First-principles data

Zr_Ti (site 2 of 3) in ordered TiGe0.25Si1.75 (space group C2, #5) (1-in-8 replacement) was studied in DFT (PBE), where its a equals 8.664 Å, its lattice parameter b equals 8.377 Å, its cell length c equals 4.873 Å, its average nearest-neighbor distance at the 14-coordinate dopant site equals 2.909 Å and its relative variation of the volume per atom equals 2.247 %.